First-principles data

With HSE06 ΔSCF on r2SCAN+rVV10 geometries, we obtain for a Si atom (in Cl3Si; bonded to 3 Cl, and to Si of the surface) of reacted SiCl4 (split into Cl3Si (on Si) and Cl (on Si)) on clean (100) surface of silicon with p(2×2) ordering of buckled dimers (coverage 0.85 per nm²) (remark: its lab check passed, but had no case like this; other products may be lower) a core-level Si 2p3/2 binding energy (from the vacuum level of the adsorbate-free surface, calibrated to one measured line) of 107.45 eV and a core-level Si 2p3/2 binding-energy shift (relative to the substrate's own line) of 3.15 eV.